Computed values

Within RPBE//rev-vdW-DF2, the reaction HCl* + O* → OH* + Cl* on Al-terminated Ni2Al3(10-11) is found to have an E_act vs. separately adsorbed reactants of 0.06 eV.
Within DFT-PBEsol, the band of the antisymmetric N-H stretch of hydrogen-bonded NH2 bonded to Si (one mode per cell) at the reacting site after the step N-H* + Hf(NMe2)4 → N-Hf(NMe2)3* + HNMe2 on amorphous Si3N4 with 4.3 NH2 and 4.3 NH per nm² (1.2 nm² cell) (remark: one small patch, and a learned potential made the glass; the product may have lower forms) is found to have a mean bond distance of the stretching bonds of 1.018 Å.
Ir on Zn's site in Zn4SeS3 (space group P-43m) (an ordered alloy) was studied in DFT-r2SCAN (remark: the spin is unsure), where its unpaired-spin count for q = +2 equals 1, its unpaired-spin count for q = 0 equals 3, its unpaired-spin count for q = -1 equals 2, its unpaired-spin count for q = -2 equals 1, its on-site magnetic moment of Ir in the +2 charge state, integrated over the PAW sphere equals 0.50 μ_B and its on-site magnetic moment of Ir in the 0 charge state, integrated over the PAW sphere equals 1.78 μ_B.
the gas-phase ligand exchange Sn(N(CH3)2)4 + AlCl3 → Sn(N(CH3)2)3Cl + Al(N(CH3)2)Cl2 was studied in r²SCAN-D4//ωB97X-D3(BJ) (remark: not checked against measurements), where its ΔH_rxn at 298 K equals -51.0 kJ/mol.
an interstitial H defect in the near-interface region of a HfO₂/SiO₂/Si₀.₇₅Ge₀.₂₅(001) stack with the Si₀.₇₅Ge₀.₂₅ strained to match Si (0.6 Å into the amorphous SiO2 from interface 4, the lower (001) face of Si0.75Ge0.25 against SiO2, bonded to 2 Si at charge +1, bonded to 1 Si at charge -1) was studied in TASK (remark: one site in one model; the same calculation in HSE06 missed its lab check), where its ε(0/-1) − E_VBM, Si₀.₇₅Ge₀.₂₅ equals 0.42 eV.
Cl in place of Sc at the metastable CSL interface of Al₃Sc (111) and N-terminated wurtzite (B4) AlN (0001̄) (substituting at the Sc site of greatest compression, areal density one solute per 1.16 nm², 4:13 cell matching, rotation angle 13.9°, AlN in-plane strains of 3.2% and 3.2%) was studied in DFT-r2SCAN (remark: not checked against measurements; an idealized interface, with no sites tried inside the AlN; the clean interface may be only metastable; the solute relaxes over 1 Å off that site), where its energy of the segregated solute minus that of the solute on a substitutional site in bulk Al₃Sc equals -1.69 eV.
nonpolar orthorhombic HfO₂ (space group Pbcn) containing uncompensated V_O on 3.12% of the O sites (in-plane lattice fixed to that of the (001)-oriented polar phase under -2% biaxial strain, own lowest-energy orientation, Hf₃₂O₆₂ supercell) was studied in r²SCAN+rVV10 (remark: not checked against measurements), where its total energy relative to the ferroelectric orthorhombic (Pca2_1) film equals 56.2 meV per formula unit.
The band of the Al-C stretch of CH3 bonded to Al and Ru (mixed with the Al-O stretch of O bonded to Al and three Ru; the higher in wavenumber of 2 such; one mode per cell) at the reacting site after the step AlMe3 → AlMe2* + Me* on Ru(0001), with a quarter layer of O in hcp hollows (2×2) (cell area 1.0 nm²) was studied in DFT-PBEsol (remark: such values missed their lab check in r2SCAN+rVV10; the product may have lower forms), where its band position (harmonic approximation) equals 551 cm⁻¹.
Within DFT-HSE06, CO_S in free-standing monolayer 1T-HfS₂ (remark: the same atoms are lower as another defect; one charge is never the lowest in HSE06 (negative U); such values missed their lab check) is found to have a donor level (0/+1) above E_v of 0.96 eV, a donor level (0/+1) below E_c of 1.22 eV and a charge-state transition energy E(+1/0) on the absolute vacuum scale of -6.10 eV.
An O atom (neighbours Ga at 1.79 Å (which has 4 O), Ga at 1.92 Å (4 O), In at 2.10 Å (6 O); 3.71 Å from the defect) at an O vacancy holding one H (charge -1; as H on metal; the missing O was bonded to 1 In and 2 Ga; nearest metals Ga at 1.9 Å, Ga at 1.9 Å, Zn at 3.0 Å, Ga at 3.1 Å and Ga at 3.2 Å) in amorphous mixed oxide of indium, gallium and zinc in the atomic proportions 1:2:1 was studied in LAK on r²SCAN geometries (remark: such values missed their lab check; a learned potential made the glass; it may ionize in a larger cell; metals trap two of the electrons, and in HSE06 such forms are almost never as stable as charge +1; includes a lasting rearrangement of the glass), where its ¹⁷O C_Q equals 3.89 MHz and its quadrupole asymmetry parameter η equals 0.52.
Within HSE06 on r²SCAN geometries, Al substituting for Si at the Si core of a 90° Shockley partial in SiC (space group F4̄3m, No. 216) (Burgers vector 1/6⟨112⟩, line along ⟨110⟩, glide plane (111), core structure: glide set, with the double-period reconstruction, one defect per 12.3 Å of line) (remark: the same calculation in r2SCAN missed its lab check in Si) is found to have an E_b to the dislocation (E_b > 0 attractive), E_F at midgap, q_core = +1, q_bulk = -1 of 0.93 eV and a segregation energy to the dislocation for charge state -1, sign chosen so that positive means attraction of 0.61 eV.
Within DFT-r2SCAN, titanium diffusion by exchange with a vacancy in TaN (space group P6̄2m, No. 189) (substitutional on the Ta site, paired with V_Ta) is found to have a Bader atomic charge of titanium in the transition-state configuration of 1.79 e, a m_Ti at the TS of 0 μ_B, a relaxation volume ΔV_rel at the transition state of -2.4 Å3 and a shortest Ti-N interatomic distance at the saddle point of 2.11 Å.